{"compound": "Cd5S3SeTe", "space_group": "Imm2", "method": "HSE06", "calculated lowest direct bandgap [eV]": 1.368, "Voigt–Reuss–Hill shear modulus [GPa]": 17.11, "isotropic Young's modulus in the Voigt–Reuss–Hill (VRH) scheme [GPa]": 46.32, "Poisson's ratio νH in the Hill approximation": 0.354, "longitudinal wave speed cL in a polycrystal [km s⁻¹]": 3.836, "transverse elastic wave velocity in the polycrystal [km s⁻¹]": 1.826}
{"compound": "Sc2O2S", "space_group": "Immm, #71", "method": "MACE-MPA-0 (machine-learned potential)", "θD from the mean sound velocity [K]": 503.0}
{"compound": "SnGe2Pb5", "space_group": "R3m, #160", "method": "HSE06", "DOS near EF (about ±0.2 eV) [states/eV per atom]": 0.167}
{"compound": "NaLaSnO4", "space_group": "P4/nmm, #129", "method": "SOGGA11", "direction-averaged optical dielectric constant": 3.908, "directionally averaged long-wavelength refractive index": 1.977, "optical birefringence (extraordinary minus ordinary)": -0.085}
{"compound": "Li5CuO4", "space_group": "C2/m, #12", "system": "-0.5% biaxial strain in the (100) plane", "method": "r2SCAN", "mean atomic volume [Å^3/atom]": 9.3}
{"compound": "Zr4SnC2Se", "space_group": "P-6m2, #187", "method": "HSE06", "DOS near EF (about ±0.2 eV) [states/eV per atom]": 0.310}
{"compound": "MoNAs", "space_group": "Cmc21, #36", "method": "PBEsol", "bulk modulus B0 [GPa]": 229}
{"compound": "ordered Mg0.8Zn0.2O", "space_group": "R-3m, #166", "method": "AM05", "calculated bandgap [eV]": 3.35}
{"compound": "K2NiF4-type Sr2TiO4", "method": "r2SCAN", "highest zone-center phonon frequency of the computed cell [1/cm]": 822.2}
{"compound": "ordered In0.5Ga0.25Al0.25P", "space_group": "Cm, #8", "method": "MACE-MPA-0+D3(BJ) (machine-learned potential)", "mean atomic volume [Å^3/atom]": 23.0}
{"compound": "BaSrAuAg", "space_group": "F-43m", "method": "WC", "DOS near EF (about ±0.2 eV) [states/eV per atom]": 0.671, "mean Fermi velocity ⟨vF⟩ [10⁵ m/s]": 5.495}
{"compound": "SrCaMg3Ga", "space_group": "R3m, #160", "method": "HSE03", "calculated bandgap [eV]": 0.00}